[PBEsol on HSE06 geometries] cubic Y2O3 in Ia-3, Sb on Y's site, charge +1, spin 1/2, on the Y site with 6 O at a mean 2.28 Å, about C3 symmetry, nucleus: Y with 6 O at 2.27 to 2.31 Å, 5.3 Å from the atom with the most spin, mean of 3 alike (remark: this charge is never the stable one; the isotropic part lacks core polarization): isotropic hyperfine constant a of yttrium-89 = -2.00 MHz, Y-89 axial HFCC b (A∥ = a_iso + 2b) = -0.06 MHz